DFT results

Q: What does PET-OMat-S (machine-learned potential) give for TaNbC2 (space group P4/mmm)?
A: The bulk modulus B_0 is 300 GPa.

Q: What does PET-OMat-S (machine-learned potential) give for AgAl7 (space group P-6m2)?
A: The bulk modulus B_0 is 77 GPa.